DFT results

* ordered CdSe0.5S0.5 (No. 156), Va_S center: r2SCAN+rVV10 with HSE06 band edges (remark: further charges may be stable) (2+/0) level relative to the valence band maximum 0.85 eV, (2+/0) level's depth below the conduction band minimum 0.89 eV
* LaMnTeO6 (C2/c), (011) surface, ending in 2 O over 2 O and MnTe, from the bulk band edges: r2SCAN+U electron affinity χ 4.54 eV
* (0001)-oriented NiAs-type BiPt surface (No. 194), a half layer of Bi termination above Pt: r²SCAN outward displacement of the outermost Bi atoms relative to the slab centre -0.04 Å
* coloradoite (HgTe), (100)-oriented surface, a half layer of Hg termination above Te: r2SCAN+rVV10 outward displacement of the outermost Hg atoms relative to the slab centre -1.42 Å
* rutile TiO2, vacancy-mediated O self-diffusion, q = +2: RPA+ on r2SCAN's orbitals (remark: not checked against measurements) energy barrier of the second-shortest elementary jump (2.78 Å) 1.22 eV
* GaN, Ge migration by the vacancy mechanism, wurtzite, on Ga's site, paired with a vacancy of Ga, charge -2: RPA+ on r2SCAN's orbitals (remark: this method missed its lab check) hopping barrier within the (0 0 1) plane 2.63 eV
* (10-11)-oriented VSc3O6 surface (No. 148), a half layer of V termination above O, from the bulk band edges: r2SCAN+U electron affinity χ 3.20 eV
* Al3BC3 (P63cm), B vacancy, site 4b at 1/3 2/3 0.26, in the growth that favours it most: r2SCAN with HSE06 band edges (remark: further charges may be stable) defect formation energy with E_F halfway between the VBM and CBM 3.47 eV